compound	space group	system	method	result	experimental value
YSc2GaN4	Pm	on the lattice of YIn2GaN4	r2SCAN0	calculated smallest direct gap 4.618 eV	-
NiAs-type MgSe	P63/mmc	-0.75% biaxial strain in the (0001) plane	HSE12	calculated smallest direct gap 3.857 eV; energy relative to the unstrained cell 1.196 meV/atom; mean in-plane stress, positive in tension -1.234 GPa	unstrained MgSe (zinc blende, F-43m): band gap = 4.05 eV (300 K)